Calculated properties

Crystal  Symmetry  Case  Theory  Result
In1 Pt2 Y1  -  (010) slab, roughly 9 angstroms thick, using the ordered phase's crystallographic axes, outermost indium atoms replaced by gallium  PBEsol  mean NN distance 2.657 Å; distance between the outermost atomic planes 6.362 Å; dNN between a substituted site and the rest of the film 2.516 Å
Co3 Ga1 Mg2(10-10) slab  P63/mmc, no. 194  d_slab = 8.4 Å  PBEsol  mean NN distance 2.448 Å; film thickness measured between the outermost atomic centers 7.086 Å; smallest interatomic separation 2.232 Å